Computed values

According to r2SCAN ΔSCF on r2SCAN+rVV10 geometries, a surface O atom (bonded to H and Si, and to Al of the adsorbate; 3.4 Å below the adsorbate-free surface's top heavy atom) beside intact adsorbed AlEt3 on α-cristobalite SiO2(101) with 2.4 OSiMe3 and 2.4 OH per nm² (coverage 0.61 per nm²) (remark: its lab check passed, but had no case like this; one of several forms of this termination) has a core-level O 1s binding energy (from the vacuum level of the adsorbate-free surface, calibrated to one measured line) of 538.85 eV, a core-level O 1s binding-energy shift (relative to the substrate's own line) of 1.59 eV, an initial-state part of the O 1s shift (relative to the substrate's own line) of 1.43 eV and a final-state (screening) part of the O 1s shift (relative to the substrate's own line) of 0.16 eV.
At the HSE06 ΔSCF on r2SCAN+rVV10 geometries level, a surface O atom (bonded to 2 H and Hf; donating an H bond to O; 1.2 Å below the adsorbate-free surface's top heavy atom) beside reacted Si(nPr)Cl3 (split into C3H7Cl2Si (on O) and Cl (on Hf)) on HfO2 (amorphous, 6.7 surface OH per nm²) (adsorbed at a surface density of 0.84 × 10¹⁴ per cm²) (remark: its lab check passed, but had no case like this; one small patch, and a learned potential made the glass; other products may be lower) shows a core-level O 1s binding energy (from the vacuum level of the adsorbate-free surface, calibrated to one measured line) of 538.19 eV and a core-level O 1s binding-energy shift (relative to the substrate's own line) of 3.84 eV.